Compound; Space group; System; Theory; Remark; Result; experiment
trigonal YAlBN₃; P3m1; -; r2SCAN+rVV10; -; formation energy from the elements -0.87 eV atom⁻¹; -
trigonal CdHg₂SeTe₂; P3m1; strained +3.6% in shear between [1-100] and [11-20]; PBE; without LO-TO splitting; ω_max(Γ) 148 cm⁻¹; -
tetragonal Ba₂ZrTiO₆; P4/mmm; ε_[110] = -0.75%, uniaxial; PBEsol; -; ⟨ε_⊥⟩ 0.185 %; -
tetragonal Li₅ZrNAs₂; P4/mmm; -; MACE-MPA-0 (machine-learned potential); -; atomic volume 15.2 Å^3/atom; -
MnIn2O4; Fd-3m; +0.75% biaxial strain in the (001) plane; HSE06; -; total magnetic moment per atom 0.00 Bohr magnetons per atom; -
Si8Ge3C3Sn2; P3m1; +1% uniaxial strain along [0001]; r2SCAN; -; atomic volume 18.6 Å^3/atom; -
ReSSe; P63mc; -; PBE+D3(BJ); -; bulk modulus B 56 GPa; -
ScAlO3 perovskite; Pnma; +2.4% biaxial strain in the (001) plane, other dimensions held; rigid-ion Morse (force field); -; "strain energy E_s 17.37 meV atom⁻¹; half-trace of the in-plane stress tensor (compression negative) 11.44 GPa"; -
tetragonal ZrVSi; P4/nmm; -; PBE; -; calculated energy band gap 0.00 eV; -
rhombohedral In₃Ga₂Sb₅; R3m; -0.75% (0001) biaxial strain; LDA; -; "strain energy E_s 1.106 meV atom⁻¹; half-trace of the in-plane stress tensor (compression negative) -0.785 GPa"; -
cubic rubidium hydride; Fm-3m; keeping the KH lattice; AM05; -; m_e* 0.44 m_e; -
hexagonal lead monoselenide; P6₃/mmc; -; vdW-DF-cx; -; bulk modulus B 51 GPa; PbSe (cubic, Fm-3m): bulk modulus 47.7 GPa (from elastic constants)
trigonal aluminium antimonate; P3₂21; -; PBEsol; -; "lowest zone-centre optic mode frequency (negative when imaginary) 21.91 cm⁻¹; average electronic part of the relative permittivity 3.071; n_avg (long-wavelength limit, mean over directions) 1.752; double refraction (n_e − n_o) 0.022"; -
Sr2Nb2O7; Cmc21; -1% biaxial strain in the (100) plane; r2SCAN; -; "distance from Nb to its farthest first-shell neighbor 2.294 Å; (100) out-of-plane strain 0.583 %"; -
Mg3PdCu8; P-4m2; -; revPBE; doubtful: it includes the strain energy of another functional's geometry; formation energy from the elements -0.14 eV atom⁻¹; -
SnPb4CGe4; R3m; -; PBEsol; -; atomic volume 28.3 Å^3/atom; -
trigonal SnGe₄Si; P3m1; -; r2SCAN; -; lowest zone-centre optic mode frequency (negative when imaginary) 49.42 cm⁻¹; -
trigonal TiCoNi₂Al₂; P3m1; -; PBE; -; "unit-cell edge length a 4.109 Å; c 5.101 Å; ρ 6.193 g/cc; mean nearest-neighbour (NN) spacing 2.508 Å; minimum first-shell coordination distance d_min of Al 2.510 Å; distance from Al to its farthest first-shell neighbor 2.950 Å"; -
orthorhombic WMo; Ama2; +2.4% (010) biaxial strain; EAM (force field); -; atomic volume 17.0 Å^3/atom; -
tetragonal CdBi₂O₆; P4₂/mnm; keeping the ZnBi₂O₆ lattice; PBE; -; "mean nearest-neighbour (NN) spacing 2.113 Å; ⟨d_NN⟩ (Cd site, 6-fold coordination) 2.203 Å"; -
orthorhombic InAlPSb; Pmm2; keeping the InGaPSb lattice; PBE; -; calculated energy band gap 0.19 eV; -
Sr2SnZrO6; Fm-3m; -; WC; -; atomic volume 13.9 Å^3/atom; -
tetragonal GeSi₉; I-4; -; r2SCAN; without LO-TO splitting; ω_max(Γ) 511 cm⁻¹; -
In7PAs6; R3; -; PET-OMat-S (machine-learned potential); -; formation energy from the elements -0.23 eV atom⁻¹; -